With r²SCAN, we obtain for antiperovskite InNi3N a spectral position of the reflectivity minimum of 620 nm and a reflectance at the local minimum of the reflection spectrum of 33 %. Calculations on V4AgS8 in #216 with r²SCAN yield a spectral position of the reflectivity minimum of 560 nm and a reflectance at the local minimum of the reflection spectrum of 24 %. With r²SCAN, we obtain for InMgSi in #11 a spectral position of the reflectivity minimum of 500 nm and a reflectance at the local minimum of the reflection spectrum of 52 %. With r2SCAN+U, we obtain for Sr3YFe2O9 in P-3m1 a spectral position of the reflectivity minimum of 550 nm and a reflectance at the local minimum of the reflection spectrum of 15 %.